Calculated properties

| Crystal | Case | Functional | Remark | Nuclear quadrupole coupling constant C_Q of ⁷¹Ga [MHz] |
|---|---|---|---|---|
| amorphous InGaZnO4 of low density (4.75 g/cm³) | Ga atom (bonded to 4 O at 1.80 to 1.92 Å), defect-free, quenched sample 1 | r2SCAN with semicore states | such values missed their lab check; a learned potential made the glass | -23.6 |